Simulation summary

Calculations on one CO molecule in hydrogenated amorphous silicon carbonitride (SiCN:H) with 39% H (modelled as Si36N22C28H54) with transition-state theory on r²SCAN on r²SCAN+rVV10 geometries (remark: not checked against measurements; the glass is a bond-switching model; for the intact gas, which may also react with the glass; uncertain by an order of magnitude or more; a real film may be far more permeable; in some cells the gas only turns or shifts at the saddle) yield a log10 permeability in mol/(m s Pa) at 25 °C (dilute-gas limit, median of 5 cells) of -26.6, a log10 permeability in mol/(m s Pa) at 200 °C (dilute-gas limit, median of 5 cells) of -22.3 and a log10 permeability in mol/(m s Pa) at 400 °C (dilute-gas limit, median of 5 cells) of -20.1.
With transition-state theory on r²SCAN+rVV10, we obtain for one triplet O2 molecule in amorphous hydrogenated carbon (a-C:H) containing 36 at.% hydrogen (C₉₆H₅₄ model) (bottleneck of one cell, d(center–nearest atom) = 1.8 Å in the unperturbed host, guest–host d_min = 1.86 Å for O···H) (remark: not checked against measurements; the glass is a bond-switching model; the search can miss sites where the gas takes an electron or reacts; may hold only below about 10^5 Pa; another electronic state may be lower; a lower path may be missing; uncertain by an order of magnitude or more; a real film may be far more permeable) a log_10 of the 25 °C dilute-gas permeability through that cell, expressed in mol s⁻¹ m⁻¹ Pa⁻¹ of -29.6.
With transition-state theory on r²SCAN on r²SCAN+rVV10 geometries, we obtain for one N2 molecule in organosilicate glass (SiCOH) with 25% of the bridging O atoms replaced by CH₂ (Si₃₂C₁₆O₄₈H₃₂ supercell) (remark: not checked against measurements; the glass is a bond-switching model; uncertain by an order of magnitude or more; a real film may be far more permeable; in some cells the top is approximate, as no saddle converged) a log10 permeability in mol/(m s Pa) at 25 °C (dilute-gas limit, median of 5 cells) of -28.6, a log10 permeability in mol/(m s Pa) at 200 °C (dilute-gas limit, median of 5 cells) of -23.4 and a log10 permeability in mol/(m s Pa) at 400 °C (dilute-gas limit, median of 5 cells) of -20.7.
Calculations on one H2 molecule in amorphous Ta2O5 with transition-state theory on r²SCAN on r²SCAN+rVV10 geometries (remark: not checked against measurements; a learned potential made the glass; uncertain by an order of magnitude or more; a real film may be far more permeable; in some cells a lower path may be missing, or the top is approximate, as no saddle converged) yield a log10 permeability in mol/(m s Pa) at 25 °C (dilute-gas limit, median of 5 cells) of -35.6, a log10 permeability in mol/(m s Pa) at 200 °C (dilute-gas limit, median of 5 cells) of -27.5 and a log10 permeability in mol/(m s Pa) at 400 °C (dilute-gas limit, median of 5 cells) of -23.4.
Calculations on one N2 molecule in amorphous HfO2 with transition-state theory on r²SCAN+rVV10 (remark: not checked against measurements; a learned potential made the glass; for the intact gas, which may also react with the glass; uncertain by an order of magnitude or more; a real film may be far more permeable; in some cells the gas reacts beyond the saddle, or a lower path may be missing, or the gas is partly an ion, which semilocal DFT favours, or the gas only turns or shifts at the saddle) yield a log10 permeability in mol/(m s Pa) at 25 °C (dilute-gas limit, median of 5 cells) of -96.8, a log10 permeability in mol/(m s Pa) at 200 °C (dilute-gas limit, median of 5 cells) of -67.0 and a log10 permeability in mol/(m s Pa) at 400 °C (dilute-gas limit, median of 5 cells) of -51.8.
With transition-state theory on r²SCAN+rVV10, we obtain for one Kr atom in amorphous fluorinated silicon oxide (SiOF) with 7 at.% fluorine (simulation cell Si₃₆F₈O₆₈) (diffusion bottleneck of a single cell, in an Si7O7 ring, centered 2.02 Å from the closest atom of the guest-free glass, closest contact d(Kr–O) = 2.79 Å) (remark: not checked against measurements; the glass is a bond-switching model; uncertain by an order of magnitude or more; a real film may be far more permeable) a log_10 of the 200 °C dilute-gas permeability through that cell, expressed in mol s⁻¹ m⁻¹ Pa⁻¹ of -27.7, a log_10 of the 400 °C dilute-gas permeability through that cell, expressed in mol s⁻¹ m⁻¹ Pa⁻¹ of -23.8 and a log_10 of the 900 °C dilute-gas permeability through that cell, expressed in mol s⁻¹ m⁻¹ Pa⁻¹ of -19.7.
With transition-state theory on r²SCAN+rVV10, we obtain for one H2O molecule in Si₂₇C₁₈O₄₅H₅₄ model of porous organosilicate glass (SiCOH) with two methyls for every three silicon atoms (remark: this method missed its lab check on average over such films; the glass is a bond-switching model; may hold only below about 10^5 Pa; uncertain by an order of magnitude or more; a real film may be far more permeable; in some cells one of the path's saddles is unconfirmed, so the barrier may be too low, or a lower path may be missing) a log10 permeability in mol/(m s Pa) at 25 °C (dilute-gas limit, median of 5 cells) of -10.9.
Calculations on one He atom in H-free amorphous silicon oxycarbide with 9 at.% C (Si₄₂C₁₀O₆₄ model) (in the ring of 12 Si, 1 C and 11 O forming one cell's limiting constriction, whose centre lies 2.86 Å from the nearest atom of the undistorted network, shortest contact 2.87 Å for He···O) with transition-state theory on r²SCAN+rVV10 (remark: not checked against measurements; the glass is a bond-switching model; the top is approximate, as no saddle converged; uncertain by an order of magnitude or more; a real film may be far more permeable) yield a log_10 of the 25 °C dilute-gas permeability through that cell, expressed in mol s⁻¹ m⁻¹ Pa⁻¹ of -12.3, a log_10 of the 200 °C dilute-gas permeability through that cell, expressed in mol s⁻¹ m⁻¹ Pa⁻¹ of -12.2, a log_10 of the 400 °C dilute-gas permeability through that cell, expressed in mol s⁻¹ m⁻¹ Pa⁻¹ of -12.2 and a log_10 of the 900 °C dilute-gas permeability through that cell, expressed in mol s⁻¹ m⁻¹ Pa⁻¹ of -12.1.
Calculations on one H2 molecule in a-TiO₂ with transition-state theory on r²SCAN+rVV10 (remark: not checked against measurements; a learned potential made the glass; for the intact gas, which may also react with the glass; uncertain by an order of magnitude or more; a real film may be far more permeable; in some cells a lower path may be missing) yield a log10 permeability in mol/(m s Pa) at 25 °C (dilute-gas limit, median of 5 cells) of -40.3, a log10 permeability in mol/(m s Pa) at 200 °C (dilute-gas limit, median of 5 cells) of -30.4 and a log10 permeability in mol/(m s Pa) at 400 °C (dilute-gas limit, median of 5 cells) of -25.5.
With transition-state theory on PBE0-D3(BJ) on r²SCAN+rVV10 geometries, we obtain for one CO molecule in carbon-doped oxide (SiCOH) with one CH3 per Si (amorphous Si₂₂C₂₂O₃₃H₆₆ model) (remark: not checked against measurements; the glass is a bond-switching model; may be too low, as a cell with no path isn't counted; uncertain by an order of magnitude or more; a real film may be far more permeable; in some cells a lower path may be missing, or the top is approximate, as no saddle converged, or what the saddle joins is unconfirmed) a log10 permeability in mol/(m s Pa) at 25 °C (dilute-gas limit, median of 4 cells) of -18.3, a log10 permeability in mol/(m s Pa) at 200 °C (dilute-gas limit, median of 4 cells) of -17.0 and a log10 permeability in mol/(m s Pa) at 400 °C (dilute-gas limit, median of 4 cells) of -16.3.
Calculations on one H2 molecule in amorphous Si3N4 (at one cell's bottleneck, centred 1.76 Å from the nearest atom of the undisturbed glass, closest contact H to N 1.89 Å) with transition-state theory on r²SCAN+rVV10 (remark: not checked against measurements; a learned potential made the glass; for the intact gas, which may also react with the glass; the gas reacts beyond the saddle; uncertain by an order of magnitude or more; a real film may be far more permeable) yield a log_10 of the 25 °C dilute-gas permeability through that cell, expressed in mol s⁻¹ m⁻¹ Pa⁻¹ of -63.1, a log_10 of the 200 °C dilute-gas permeability through that cell, expressed in mol s⁻¹ m⁻¹ Pa⁻¹ of -44.7, a log_10 of the 400 °C dilute-gas permeability through that cell, expressed in mol s⁻¹ m⁻¹ Pa⁻¹ of -35.5 and a log_10 of the 900 °C dilute-gas permeability through that cell, expressed in mol s⁻¹ m⁻¹ Pa⁻¹ of -26.1.
Calculations on one triplet O2 molecule in SiN:H (amorphous, H content 20 at.%, model Si₄₄N₆₂H₂₆) with transition-state theory on rev-vdW-DF2 on r²SCAN+rVV10 geometries (remark: not checked against measurements; the glass is a bond-switching model; the search can miss sites where the gas takes an electron or reacts; for the intact gas, which may also react with the glass; may be too low, as a cell with no path isn't counted; uncertain by an order of magnitude or more; a real film may be far more permeable; in some cells the gas is partly an ion, which semilocal DFT favours, or some of the gas's spin passes to the glass) yield a log10 permeability in mol/(m s Pa) at 25 °C (dilute-gas limit, median of 4 cells) of -47.2, a log10 permeability in mol/(m s Pa) at 200 °C (dilute-gas limit, median of 4 cells) of -35.6 and a log10 permeability in mol/(m s Pa) at 400 °C (dilute-gas limit, median of 4 cells) of -29.6.
Calculations on one He atom in amorphous SiO2 with transition-state theory on PBE0-D3(BJ) on r²SCAN+rVV10 geometries (remark: not checked against measurements; a learned potential made the glass; uncertain by an order of magnitude or more) yield a log10 permeability in mol/(m s Pa) at 25 °C (dilute-gas limit, median of 5 cells) of -16.4, a log10 permeability in mol/(m s Pa) at 200 °C (dilute-gas limit, median of 5 cells) of -15.2, a log10 permeability in mol/(m s Pa) at 400 °C (dilute-gas limit, median of 5 cells) of -14.5 and a log10 permeability in mol/(m s Pa) at 900 °C (dilute-gas limit, median of 5 cells) of -13.8.
Calculations on one N2 molecule in a-SiOCN containing 11 at.% H (Si₄₀O₄₀N₁₈C₁₀H₁₄ cell) with transition-state theory on r²SCAN+rVV10 (remark: not checked against measurements; the glass is a bond-switching model; for the intact gas, which may also react with the glass; uncertain by an order of magnitude or more; a real film may be far more permeable) yield a log10 permeability in mol/(m s Pa) at 25 °C (dilute-gas limit, median of 5 cells) of -29.5, a log10 permeability in mol/(m s Pa) at 200 °C (dilute-gas limit, median of 5 cells) of -24.1 and a log10 permeability in mol/(m s Pa) at 400 °C (dilute-gas limit, median of 5 cells) of -21.3.
With transition-state theory on r²SCAN+rVV10, we obtain for one Ar atom in SiOₓ glass (x = 1.75, simulated as Si₄₀O₇₀) (diffusion bottleneck of a single cell, in an Si7O7 ring, centered 1.96 Å from the closest atom of the guest-free glass, closest contact d(Ar–O) = 2.60 Å) (remark: not checked against measurements; the glass is a bond-switching model; uncertain by an order of magnitude or more; a real film may be far more permeable) a log_10 of the 200 °C dilute-gas permeability through that cell, expressed in mol s⁻¹ m⁻¹ Pa⁻¹ of -26.5, a log_10 of the 400 °C dilute-gas permeability through that cell, expressed in mol s⁻¹ m⁻¹ Pa⁻¹ of -22.8 and a log_10 of the 900 °C dilute-gas permeability through that cell, expressed in mol s⁻¹ m⁻¹ Pa⁻¹ of -19.0.
Calculations on one NO molecule in hydrogenated amorphous silicon, with 10% H (modelled as H12Si108) (at one cell's bottleneck, centred 1.35 Å from the nearest atom of the undisturbed glass, closest contact O to H 2.09 Å) with transition-state theory on r²SCAN+rVV10 (remark: not checked against measurements; a learned potential made the glass; the search can miss sites where the gas takes an electron or reacts; for the intact gas, which may also react with the glass; the gas reacts beyond the saddle; uncertain by an order of magnitude or more; a real film may be far more permeable) yield a log_10 of the 25 °C dilute-gas permeability through that cell, expressed in mol s⁻¹ m⁻¹ Pa⁻¹ of -36.5, a log_10 of the 200 °C dilute-gas permeability through that cell, expressed in mol s⁻¹ m⁻¹ Pa⁻¹ of -28.7 and a log_10 of the 400 °C dilute-gas permeability through that cell, expressed in mol s⁻¹ m⁻¹ Pa⁻¹ of -24.7.
With transition-state theory on r²SCAN+rVV10, we obtain for one NH3 molecule in amorphous SiO2 with one OH group to six Si (modelled as Si36O75H6) (at one cell's bottleneck, in a ring of 10 Si and 10 O atoms, centred 2.21 Å from the nearest atom of the undisturbed glass, closest contact H to O 2.02 Å) (remark: not checked against measurements; the glass is a bond-switching model; may hold only below about 10^-1 Pa; a lower path may be missing; uncertain by an order of magnitude or more; a real film may be far more permeable) a log_10 of the 25 °C dilute-gas permeability through that cell, expressed in mol s⁻¹ m⁻¹ Pa⁻¹ of -22.9.
With transition-state theory on r²SCAN+rVV10, we obtain for one H2O molecule in phosphosilicate glass with one P to eight Si (modelled as Si32P4O74) (at one cell's bottleneck, in a ring of 7 Si, 2 P and 9 O atoms, centred 2.13 Å from the nearest atom of the undisturbed glass, closest contact H to O 1.72 Å) (remark: not checked against measurements; the glass is a bond-switching model; may hold only below about 10^4 Pa; uncertain by an order of magnitude or more; a real film may be far more permeable) a log_10 of the 25 °C dilute-gas permeability through that cell, expressed in mol s⁻¹ m⁻¹ Pa⁻¹ of -16.3.
Calculations on one Xe atom in amorphous organosilicate dielectric (SiCOH) averaging 0.33 methyl groups per silicon atom (simulated as Si₃₀C₁₀O₅₅H₃₀) (bottleneck of one cell, d(center–nearest atom) = 1.5 Å in the unperturbed host, guest–host d_min = 2.81 Å for Xe···H) with transition-state theory on r²SCAN+rVV10 (remark: not checked against measurements; the glass is a bond-switching model; uncertain by an order of magnitude or more; a real film may be far more permeable) yield a log_10 of the 25 °C dilute-gas permeability through that cell, expressed in mol s⁻¹ m⁻¹ Pa⁻¹ of -31.6, a log_10 of the 200 °C dilute-gas permeability through that cell, expressed in mol s⁻¹ m⁻¹ Pa⁻¹ of -25.2 and a log_10 of the 400 °C dilute-gas permeability through that cell, expressed in mol s⁻¹ m⁻¹ Pa⁻¹ of -22.0.
Calculations on one H2 molecule in Si₄₀C₄₄H₆₀ model of a-SiC:H at 42 at% H (one cell, at the bottleneck, ring composition Si12C12, d(center–nearest atom, pristine glass) = 1.54 Å, contact d_min = 1.50 Å (H···H)) with transition-state theory on r²SCAN+rVV10 (remark: not checked against measurements; the glass is a bond-switching model; uncertain by an order of magnitude or more; a real film may be far more permeable) yield a log_10 of the 25 °C dilute-gas permeability through that cell, expressed in mol s⁻¹ m⁻¹ Pa⁻¹ of -28.7, a log_10 of the 200 °C dilute-gas permeability through that cell, expressed in mol s⁻¹ m⁻¹ Pa⁻¹ of -22.9 and a log_10 of the 400 °C dilute-gas permeability through that cell, expressed in mol s⁻¹ m⁻¹ Pa⁻¹ of -20.0.
Calculations on one CH4 molecule in amorphous SiBCN with 8% H (modelled as Si28B24N54C8H10) (at one cell's bottleneck, in a ring of 5 Si, 3 B, 2 C and 6 N atoms, centred 1.58 Å from the nearest atom of the undisturbed glass, closest contact H to B 1.81 Å) with transition-state theory on r²SCAN+rVV10 (remark: not checked against measurements; the glass is a bond-switching model; for the intact gas, which may also react with the glass; uncertain by an order of magnitude or more; a real film may be far more permeable) yield a log_10 of the 200 °C dilute-gas permeability through that cell, expressed in mol s⁻¹ m⁻¹ Pa⁻¹ of -34.4 and a log_10 of the 400 °C dilute-gas permeability through that cell, expressed in mol s⁻¹ m⁻¹ Pa⁻¹ of -28.7.
Calculations on one Cl2 molecule in borophosphosilicate glass with three B and two P to 14 Si (modelled as Si28B6P4O75) with transition-state theory on r²SCAN+rVV10 (remark: not checked against measurements; the glass is a bond-switching model; may hold only below about 10^5 Pa; uncertain by an order of magnitude or more; a real film may be far more permeable; in some cells a lower path may be missing) yield a log10 permeability in mol/(m s Pa) at 25 °C (dilute-gas limit, median of 5 cells) of -40.9.
Calculations on one Kr atom in amorphous SiCN:H dielectric whose H atomic fraction is 21% (represented by Si₄₆N₃₂C₂₆H₂₈) with transition-state theory on r²SCAN on r²SCAN+rVV10 geometries (remark: not checked against measurements; the glass is a bond-switching model; uncertain by an order of magnitude or more; a real film may be far more permeable) yield a log10 permeability in mol/(m s Pa) at 25 °C (dilute-gas limit, median of 5 cells) of -78.8, a log10 permeability in mol/(m s Pa) at 200 °C (dilute-gas limit, median of 5 cells) of -55.1 and a log10 permeability in mol/(m s Pa) at 400 °C (dilute-gas limit, median of 5 cells) of -43.0.
Calculations on one Ar atom in a-AlN (one cell's bottleneck, 5 Al/5 N ring, center 1.44 Å from nearest undisplaced glass atom, min. contact Ar–Al 2.21 Å) with transition-state theory on r²SCAN+rVV10 (remark: not checked against measurements; a learned potential made the glass; bonds of the glass change; a lower path may be missing; uncertain by an order of magnitude or more; a real film may be far more permeable) yield a log_10 of the 25 °C dilute-gas permeability through that cell, expressed in mol s⁻¹ m⁻¹ Pa⁻¹ of -152.0, a log_10 of the 200 °C dilute-gas permeability through that cell, expressed in mol s⁻¹ m⁻¹ Pa⁻¹ of -101.0 and a log_10 of the 400 °C dilute-gas permeability through that cell, expressed in mol s⁻¹ m⁻¹ Pa⁻¹ of -75.2.
Calculations on one Ar atom in amorphous Al3O3N with transition-state theory on PBE0-D3(BJ) on r²SCAN+rVV10 geometries (remark: not checked against measurements; a learned potential made the glass; uncertain by an order of magnitude or more; a real film may be far more permeable; in some cells one of the path's saddles is unconfirmed, so the barrier may be too low, or a lower path may be missing) yield a log10 permeability in mol/(m s Pa) at 25 °C (dilute-gas limit, median of 5 cells) of -106.3, a log10 permeability in mol/(m s Pa) at 200 °C (dilute-gas limit, median of 5 cells) of -72.0 and a log10 permeability in mol/(m s Pa) at 400 °C (dilute-gas limit, median of 5 cells) of -54.7.
Calculations on one N2 molecule in amorphous Si4O5N2 (at one cell's bottleneck, in a ring of 7 Si, 3 N and 4 O atoms, centred 2.13 Å from the nearest atom of the undisturbed glass, closest contact N to O 2.53 Å) with transition-state theory on r²SCAN+rVV10 (remark: not checked against measurements; a learned potential made the glass; uncertain by an order of magnitude or more; a real film may be far more permeable) yield a log_10 of the 25 °C dilute-gas permeability through that cell, expressed in mol s⁻¹ m⁻¹ Pa⁻¹ of -35.7, a log_10 of the 200 °C dilute-gas permeability through that cell, expressed in mol s⁻¹ m⁻¹ Pa⁻¹ of -28.2, a log_10 of the 400 °C dilute-gas permeability through that cell, expressed in mol s⁻¹ m⁻¹ Pa⁻¹ of -24.4 and a log_10 of the 900 °C dilute-gas permeability through that cell, expressed in mol s⁻¹ m⁻¹ Pa⁻¹ of -20.4.
Calculations on one Kr atom in amorphous ZrO2 (at one cell's bottleneck, in a ring of 5 Zr and 5 O atoms, centred 1.79 Å from the nearest atom of the undisturbed glass, closest contact Kr to O 2.52 Å) with transition-state theory on r²SCAN+rVV10 (remark: not checked against measurements; a learned potential made the glass; bonds of the glass change; a lower path may be missing; uncertain by an order of magnitude or more; a real film may be far more permeable) yield a log_10 of the 25 °C dilute-gas permeability through that cell, expressed in mol s⁻¹ m⁻¹ Pa⁻¹ of -108.9, a log_10 of the 200 °C dilute-gas permeability through that cell, expressed in mol s⁻¹ m⁻¹ Pa⁻¹ of -74.0 and a log_10 of the 400 °C dilute-gas permeability through that cell, expressed in mol s⁻¹ m⁻¹ Pa⁻¹ of -56.3.